We ran detailed balance with unit sticking on rev-vdW-DF2 on CH3F on Mo(110) (remark: this method missed its lab check on binding energies) and found that its lg(k_des/s⁻¹) at T = 200 °C is 11.6, its lg(k_des/s⁻¹) at T = 300 °C is 12.1 and its lg(k_des/s⁻¹) at T = 400 °C is 12.3.